hexagonal MoP (space group P-6m2) by r²SCAN → intrinsic resistivity at 300 K 11.1 uOhm cm
monoclinic MoO<sub>3</sub>·H<sub>2</sub>O (space group Cm) by r2SCAN+rVV10 → calculated smallest direct band-gap energy E<sub>g</sub>,dir 3.26 eV
rhombohedral Sn<sub>2</sub>TeCl<sub>2</sub> (space group R-3m) by r2SCAN+rVV10 → crystal density 4.78 g/cm³, energy relative to competing phases 89 meV atom⁻¹, E<sub>coh</sub> 3.17 eV/atom
cubic Li<sub>2</sub>SrTl (space group Fm-3m) by PBE → formation energy from the elements -0.21 eV/atom